bare Ru(0001) surface, methoxo(methyl)bis(methylcyclopentadienyl)hafnium adsorbed on a full inhibitor layer of bis(dimethylamino)dimethylsilane (bound by SiMe2(NMe2)2 → SiC6H17N2* + ½ H2; 1.9 per nm²), less one molecule per cell,, 1.57 nm² supercell | r2SCAN+rVV10 | nearest-neighbour distance from the molecule's C to surface Ru 2.29 Å | z(Hf, precursor) − z(top heavy atom, undisturbed layer) -0.2 Å | net QTAIM (Bader) charge of the adsorbed species -0.21 e
a-InZnO (In:Zn = 1:1), O atom (neighbours Zn at 1.95 Å (which has 4 O), Zn at 1.96 Å (5 O), In at 2.14 Å (4 O), In at 2.62 Å (6 O); 2.73 Å from the defect) at interstitial H (charge -1; as H on metal; nearest metals In at 1.8 Å, Zn at 2.3 Å, Zn at 2.6 Å, Zn at 2.7 Å and In at 3.2 Å) | LAK on r2SCAN geometries (remark: such values missed their lab check; a learned potential made the glass; usually not the lowest form at this charge) | ¹⁷O C_Q -1.38 MHz | EFG tensor asymmetry 0.44